Calculations on tetragonal CuInS2 (110) on a tetragonal Ga2AsP (100) [zincblende (110)] substrate with r²SCAN+rVV10 yield a work of separation of 1.65 J/m², a shortest distance across of 2.24 Å and an interface dipole of 0.04 eV.
With r²SCAN, we obtain for Zr3Au on SiGe(001) an interface energy of -0.34 J/m².
Calculations on a RhSi contact to AlGaN2 (000-1) with r²SCAN yield an interface energy of 1.85 J/m².
Calculations on LaZn4 on SiGe(001) with r²SCAN yield an interface energy of 0.32 J/m².